DFT-PBEsol predicts that iridium at the silicon position (site 1 of 3) in beta′-Mg9Si5 (1 in every 10 substituted) has a density of states within about 0.4 eV of the Fermi energy of 0.282 states/eV per atom.
DFT-PBEsol predicts that Ga5NAs4 (Imm2) has a density of states within about 0.2 eV of the Fermi energy of 0.026 states/eV per atom, a Hill shear modulus of 46.30 GPa, a Hill-averaged Young's modulus of 116.1 GPa, a Poisson's ratio from the Hill-averaged bulk and shear moduli of 0.254, a Vickers hardness predicted by an empirical model of 6.991 GPa and a polycrystalline longitudinal sound velocity of 5.045 km/s.